Computed values

Calculations on substitutional As on the Ge site (As_Ge) (site 1 of 5) in Sn3Si3CGe5 [Cm] (1 in 15) with PET-OMat-S (machine-learned potential) yield a substitution energy of -0.15 eV.
With PET-OMat-S (machine-learned potential), we obtain for a sheet of TaMoS4 [Pmma] (1 layer) (remark: doubtful: it includes the strain energy of another functional's geometry) a formation energy per atom of -0.97 eV per atom.